Formula; Case; Theory; Remark; ¹⁷O quadrupolar coupling constant C_Q [MHz]; ηQ
InGaZnO4 (amorphous); "O atom (bonded to 1 In, 1 Ga and 2 Zn; to 1 In, 1 Ga and 1 Zn without the defect; 3.92 Å from the defect) at interstitial H (charge +1; as a hydroxyl; nearest metals Zn at 2.2 Å, In at 2.6 Å, Ga at 2.7 Å, In at 2.8 Å and Ga at 2.9 Å)"; r2SCAN; "such values missed their lab check; a learned potential made the glass"; 2.88; 0.79